Computed values

Q: What does PBEsol on r2SCAN geometries give for a Fe atom occupying an Al lattice site (FeAl) in hexagonal Ti2AlN [P6_3/mmc] (remark: not checked against measurements)?
A: The heat of solution of iron (references: bulk Fe and bulk Al) is 1.41 eV.

Task: estimate the RPBE ΔSCF on r2SCAN+rVV10 geometries result for a C atom (bonded to 3 H and Si; one of 3 alike) of intact adsorbed SiMe3(NEt2) on clean (0001) surface of ruthenium (coverage 0.99 × 10¹⁴ cm⁻²) (remark: not checked against measurements; the hole is probably overscreened in this small cell; a charge-transfer final state, so the main line may lie higher).
Answer: core-level C 1s binding-energy shift (relative to C bonded to 3 H and Si in gaseous SiMe3(NEt2), after adding the adsorbate-free surface's work function) 0.34 eV

Q: What does r2SCAN + defect scattering theory give for interstitial N next to a vacancy of Ca in Al4Ca [I4/mmm] (remark: not checked against measurements; probably only metastable against splitting into two defects)?
A: The average residual resistivity per at.% over crystal directions, dilute limit is 41.4 μΩ cm per at.%, the specific residual resistivity along the a axis (dilute limit) is 22.8 μΩ cm per at.% and the residual resistivity increase per at.% of defects along [001], dilute limit is 78.7 μΩ cm per at.%.

Task: estimate the DD-PBE0 on HSE06 geometries result for a vacancy–Mn defect pair (VN–MnGa) in wurtzite gallium mononitride [P6_3mc] (charge +3, spin 2, about Cs symmetry, nucleus: Ga with 4 N at 1.92 to 1.98 Å, 2.97 Å from the atom with the most spin, mean of 2 alike).
Answer: ⁶⁹Ga quadrupolar coupling constant C_Q 15.0 MHz and N↑ − N↓ in the atom's Voronoi cell 0.010 electrons

Task: estimate the r2SCAN on r2SCAN+rVV10 geometries result for a W atom (in C5O5W; bonded to 5 C, and to O of the surface) of the adsorbed product of the step W(CO)6 → W(CO)5* + CO on surface-hydroxylated m-HfO2(-111) (2.3 OH_t and 2.3 OH_br per nm²) (coverage 0.76 × 10¹⁴ cm⁻²) (remark: the product may have lower forms).
Answer: net Bader charge of the tungsten atom in the ground state 1.63 e, net Bader charge of the core-ionized tungsten atom, core-hole charge included 1.38 e and ΔN_Bader of the adsorbate (core-hole state minus ground state, overestimates charge transfer) 0.18

Q: What does r2SCAN give for a Sc atom occupying a Nb lattice site (ScNb) in tetragonal niobium trialuminide [I4/mmm] (chemical-potential range limited by precipitation of the pure elements or by vacancies forming spontaneously, without other compounds as competing phases) (remark: not checked against measurements)?
A: The heat of solution of bulk scandium at the Nb-rich limit is 0.73 eV and the heat of solution of bulk scandium at the Al-rich limit is -1.20 eV.

Task: estimate the HISS result for a Sr atom occupying a Zr lattice site (SrZr) in m-zirconium oxide (total spin moment of 0 μB in the 0 charge state and 1 μB in the -1 charge state, with a metastable structure in the -1 charge state) (remark: one charge is never the lowest (negative U); such values missed their lab check).
Answer: reorganization energy in charge state -1, from the optimized geometry of charge state 0 4.02 eV

Task: estimate the r2SCAN+rVV10 result for a free-standing (001) slab of monoclinic (P21/c) Hf0.5Zr0.5O2 with 6 cation layers (Hf–Zr plane-alternated film, 2×1 periodicity, bare, 2 La_Hf and 1 V_O per cell of area 53 Å², dopants in the middle layers) (remark: not checked against measurements; the k-mesh can miss a band edge).
Answer: E_vac − E_VBM at the face with the higher vacuum level before doping 7.59 eV, ionisation energy at the face with the lower vacuum level before doping 7.35 eV, χ at the face whose vacuum level was higher before doping 3.96 eV, EA of the face with the lower vacuum level before doping 3.72 eV and computed energy gap (counting any surface states) 3.63 eV

Q: What does harmonic transition-state theory on RPBE//rev-vdW-DF2 give for the loss of one H atom from adsorbed CH3CH2I to the Mo(110) surface, leaving CH3CHI* and H*, at a fluorine precoverage of 10.7 atoms per nm² (slab cell with a surface area of 1.12 nm²) (remark: the layer rearranges into a higher form than its reference, and a lower one may exist; an adsorbed state may be short-lived; the layer has a lower arrangement that the search missed)?
A: The log10 of the reverse reaction rate per site in s⁻¹ at unit coverages and 300 °C is 3.5.

Q: What does r2SCAN+rVV10 give for the band of the bend of SiH bonded to three Si (6 modes per cell) at the reacting site after the step N-H* + HfCl4 → N-HfCl3* + HCl on Si(100)-2×1 saturated with one NH2 and one H per dimer (NH2 groups aligned on one side of the row) (1.2 nm² per periodic cell) (remark: not checked against measurements; the product may have lower forms)?
A: The absolute IR intensity A per cell (E-field perpendicular to the surface) is 4.8 km/mol.

Q: What does r2SCAN-D4/SMD//B3LYP-D4 give for the H3PO4-assisted hydrolysis of the Si–Si bond in the silicon cluster model SiH2(OH)-SiH3 in aqueous solution (3 additional explicit water molecules, 1 M etchant, direct pathway without adduct formation) (remark: this method missed its lab check)?
A: The ΔG of the reactant complex vs. separated reactants (25 °C) is 9.7 kJ/mol, the free energy of activation (ΔG‡) measured from the separate reactants for Si-Si bond rupture accompanied by Si-O bond formation and 3 hydrogen transfers at 25 °C is 110.7 kJ/mol and the ΔG(separated reactants → product complex) at 25 °C is -79.8 kJ/mol.

Task: estimate the r2SCAN on r2SCAN+rVV10 geometries result for a C atom (in C6H16N2Zr; bonded to 3 H and N; one of 2 alike) of the adsorbed product of the step O-H* + O-Zr(NEtMe)3* → (O)2Zr(NEtMe)2* + HNEtMe (earlier: Zr(NEtMe)4 binds at O-H and loses NEtMe as HNEtMe) on hydroxylated hexagonal La2O3(0001), with 10.0 OH per nm² (coverage 0.83 per nm²) (remark: one of several forms of this termination; the surface is metastable, as it has a lower form; the product may have lower forms).
Answer: net Bader charge of the carbon atom in the ground state 0.38 e and full span of initial-state C 1s XPS shifts within the set of like atoms (highest − lowest) 0.19 eV

Q: What does harmonic transition-state theory on optB88-vdW//rev-vdW-DF2 give for the reaction Ni(CH3N(CH2)CH2CH(CH3)O)(dmap)* → Ni(dmap)* + CH3N(CH2)CH2CH(CH3)O* on Ni(111) (dmap: 1-dimethylamino-2-propoxide) (remark: the same calculation in rev-vdW-DF2 missed its lab check on barriers; the barrier may be too low, as DFT didn't follow the whole path)?
A: The log10(k_f/s⁻¹) at 200 °C is 5.1, the log10(k_f/s⁻¹) at 300 °C is 6.5, the log10(k_f/s⁻¹) at 400 °C is 7.4 and the log10 of the reverse reaction rate per site in s⁻¹ at unit coverages and 300 °C is 6.0.

Q: What does r2SCAN on HSE06 geometries give for Hf on Al's site next to Mg on Al's site in wurtzite AlN [P63mc] (charge +1, spin 1/2, about Cs symmetry, nucleus: N with 4 Al at 1.89 to 1.90 Å, 2.89 Å from the atom with the most spin, mean of 2 alike) (remark: in a test radical the isotropic part was over 25% off the all-electron value)?
A: The isotropic ¹⁴N hfcc is 3.68 MHz and the ¹⁴N anisotropic hyperfine constant b (A∥ = a + 2b) is 3.50 MHz.

Task: estimate the r2SCAN ΔSCF on HSE06 geometries result for an O atom (bonded to 1 Si at 1.60 Å and 1 Hf at 2.06 Å with an angle of 103°; 2.6 Å from the defect's centre; 0.9 Å into the amorphous SiO2 from the interface) at interstitial H (charge -1; 1.1 Å into the orthorhombic HfO2 from the interface) in a stack of orthorhombic HfO2(100) on amorphous SiO2 (remark: atoms' shifts narrowly missed their lab check; one small model of the interface).
Answer: O 1s binding energy shift with respect to the same atom without the defect -0.25 eV

Task: estimate the r2SCAN result for interstitial Rh (Rh_i) in α-aluminium oxide (charge-state-specific ground-state geometry) (remark: the supercell may bias an open shell's anisotropy; not checked against measurements).
Answer: lowest principal value of the force dipole tensor at defect charge q = +1, Fermi level at the top of the valence band (positive when it dilates the crystal) 22.7 eV, median eigenvalue of P_ij for q = +1 and E_F = E_v (positive = lattice expansion) 22.7 eV and most positive principal value of the elastic dipole tensor for charge state +1, Fermi level pinned at the VBM (positive for an expansive defect) 36.3 eV

Q: What does ωB97X-D3(BJ) give for the transition state of the gas-phase oxidative addition Ru(Me-amd)2(CO) + HI → RuH(Me-amd)2I(CO) (singlet path, step 2 of 2; Me-amd: N,N'-dimethylacetamidinate)?
A: The I-H bond length (bond that breaks during the reaction) is 2.16 Å, the I–H Mayer BO (bond cleaved in the reaction) is 0.20, the separation of the ruthenium and iodine atoms between which the reaction forms a bond is 2.67 Å, the MBO(Ru–I) for the bond formed during the reaction is 0.85, the separation of the ruthenium and hydrogen atoms between which the reaction forms a bond is 1.60 Å and the MBO(Ru–H) for the bond formed during the reaction is 0.58.

Q: What does r2SCAN+rVV10 give for a supported W_6 cluster on a single layer of MoTe2 (remark: this method missed its lab check; reactions weren't searched for, so a lower one may exist)?
A: The energy of a surface-bond-breaking form relative to the ground-state intact form is -11.70 eV.

Task: estimate the rev-vdW-DF2//r2SCAN+rVV10 result for the reaction N(g) → N(surface) on Nb(110) surface carrying 19.6 adsorbed nitrogen atoms per nm², with no termination before adsorption (0.92 nm² slab cell) (remark: r2SCAN+rVV10 missed its lab check).
Answer: integral reaction energy at this coverage, averaged from zero coverage -7.64 eV

Q: What does r2SCAN give for oxygen-vacancy–fluorine complex near the interface of an amorphous HfO2 film on amorphous InGaZn4O7 (at a depth of 5.4 Å in amorphous HfO2 from interface 1) (remark: one site in one model; the defect moves or rebonds away from this site; a lower structure may be missing; not checked against measurements)?
A: The binding energy (positive if bound) relative to interstitial F 4.1 Å into the amorphous HfO2, Fermi level at the VBM of amorphous InGaZn4O7 is 0.12 eV.

Task: estimate the r2SCAN result for Si-site-doped SiGe (F-43m) with 7.3×10²⁰ Mg atoms per cm³ (3.12% of that sublattice) (ordered alloy supercell, periodic charge-neutral doping, pristine r2SCAN lattice constants, SOC not included) (remark: the same calculation in HSE06 missed its lab check).
Answer: optical effective mass m*_opt (undoped host, rigid bands, same hole concentration) 0.347 m_e and bare plasma frequency ω_p of the pristine host under rigid-band p-type doping to the same carrier density 2.41 eV

Task: estimate the HSE06 + one-dimensional multiphonon theory result for a vacancy–S defect pair (VGa–SO) in β-gallia (with the Ga site 4-coordinated by O (⟨d⟩ = 1.84 Å) and the O site 3-coordinated by Ga (⟨d⟩ = 1.91 Å), net spin moment 1 μ_B at q = -2, 0 μ_B at q = -3) (remark: one charge is never the lowest (negative U); such values missed their lab check badly, and real capture can be far faster).
Answer: direct MPE electron capture cross section at 300 K (initial charge -2) 3.2e-19 cm², direct MPE electron capture cross section at 150 K (initial charge -2) 4e-20 cm², direct MPE electron capture cross section at 450 K (initial charge -2) 7.9e-19 cm², electron trapping coefficient at 300 K via direct multiphonon emission, trap charge state -2 prior to capture 7.1e-12 cm³/s and apparent activation energy for thermally activated electron capture, from σ_n(T) near 300 K, capture at charge -2 0.07 eV

Q: What does ωB97X-D3(BJ) give for the transition state for the gas-phase ligand-exchange reaction ReF6 + SiH2I2 → ReF5I + SiH2FI (doublet pathway)?
A: The breaking rhenium–fluorine bond distance is 2.20 Å, the order of the breaking rhenium-fluorine bond from Mayer analysis is 0.33, the breaking silicon–iodine bond distance is 2.67 Å, the order of the breaking silicon-iodine bond from Mayer analysis is 0.64, the d(Re–I) of the forming bond is 2.72 Å and the Mayer bond order between the bond-forming Re and I atoms is 0.83.

Task: estimate the r2SCAN ΔSCF result for an O atom (neighbours Ga at 1.92 Å (which has 4 O), Ga at 2.02 Å (4 O), In at 2.32 Å (6 O), In at 2.41 Å (7 O); 2.63 Å from the defect) at an O vacancy with one H 4.4 Å away (charge +1; as H on metal; the missing O was bonded to 1 In and 2 Ga; the metals nearest to the vacant site are Ga at 2.1 Å, Ga at 2.5 Å, In at 2.7 Å, In at 3.1 Å and Ga at 3.2 Å) in amorphous In-Ga mixed oxide with a molar In-to-Ga ratio of 2:1 (remark: not checked against measurements; a learned potential made the glass; without the cell's charged background, about 0.2 eV higher per unit of positive charge).
Answer: O 1s core-level binding energy shift relative to the O average in the defect-free film 0.16 eV

Task: estimate the r2SCAN+rVV10 result for a free-standing (100) slab of polar orthorhombic (Pca21) Hf0.5Zr0.5O2 with 6 cation layers (polar c axis, alternating Hf and Zr planes, under +3% biaxial strain, clean surfaces) (remark: this method missed its lab check; it may have no barrier to the lower form; only metastable).
Answer: cation interlayer relaxation Δd_1,2 vs. bulk (counted from the P+ surface) 0.6 %, cation interlayer relaxation Δd_2,3 vs. bulk (counted from the P+ surface) 0.7 %, cation interlayer relaxation Δd_3,4 vs. bulk (counted from the P+ surface) 0.7 % and cation interlayer relaxation Δd_4,5 vs. bulk (counted from the P+ surface) 0.4 %

Q: What does HSE06 on r2SCAN geometries give for a Zn atom (bonded to 5 O at 1.95 to 2.32 Å) in amorphous Ga-Zn mixed oxide with a molar Ga-to-Zn ratio of 1:2 (pristine structure from quench run 6) (remark: such values missed their lab check; a learned potential made the glass)?
A: The ⁶⁷Zn C_Q is -23.2 MHz.

Q: What does RPBE//rev-vdW-DF2 give for dissociation of adsorbed SiH3CH3 into SiH2CH3* and H* on Si-terminated MoSi2(112) (tetragonal phase) bearing 2.4 (CH3)3CN per nm² (slab cell with a surface area of 1.65 nm²)?
A: The reverse reaction barrier with respect to separately adsorbed products is 1.90 eV and the E_a,app (from the gas-phase reactant) is 2.00 eV.

Q: What does PBEsol give for random vacancies on the Si sublattice of orthorhombic titanium monosilicide [Pnma] (defect concentration 12% on the Si sublattice, 6.2 per 100 sites overall, FM starting configuration) (remark: relaxed without spin)?
A: The typical Si–Si NN distance is 2.37 Å, the typical d_NN(Si→Ti) is 2.53 Å and the typical Ti–Ti NN distance is 3.12 Å.

Q: What does rev-vdW-DF2 give for the H adatom on Al/Sc-terminated Al3Sc(111) at an initial I coverage of 6.0 nm⁻² (slab cell with a surface area of 1.16 nm²)?
A: The minimum adsorbate–surface H–Al distance is 1.86 Å and the minimum adsorbate–surface H–Sc distance is 1.99 Å.

Q: What does TASK give for N on O's site near the interface of SiO2 on Si(001) (1.3 Å into the amorphous SiO2 from interface 2, at a site bonded to 2 Si) (remark: one site in one model; one charge is only metastable; includes a wider rearrangement of the stack; the same calculation in HSE06 missed its lab check)?
A: The +1/0 trap level above the silicon valence band edge is -0.68 eV and the 0/-1 trap level above the silicon valence band edge is -0.63 eV.

Task: estimate the r2SCAN on HSE06 geometries result for Os on a lattice site (OsC) in cubic carbon [Fd-3m] (charge -1, spin 1/2, about C3v symmetry, nucleus: C with 4 C at 1.49 to 1.56 Å, 2.7 Å from the atom with the most spin, mean of 3 alike) (remark: in a test radical the isotropic part was over 25% off the all-electron value).
Answer: A_iso(¹³C) 14.2 MHz and b(¹³C) (where A∥ = a + 2b) 1.09 MHz

Task: estimate the G0W0@ωB97X-D3(BJ)//ωB97X-D3(BJ) result for gaseous S(NMe2)2 (name: bis(dimethylamido)sulfur) (remark: not checked against measurements).
Answer: ionization energy of occupied level 16, counted from the highest, degenerate levels grouped 20.8 eV, ionization energy of occupied level 17, counted from the highest, degenerate levels grouped 23.1 eV, ionization energy of occupied level 18, counted from the highest, degenerate levels grouped 23.1 eV, ionization energy of occupied level 19, counted from the highest, degenerate levels grouped 27.9 eV and ionization energy of occupied level 20, counted from the highest, degenerate levels grouped 29.0 eV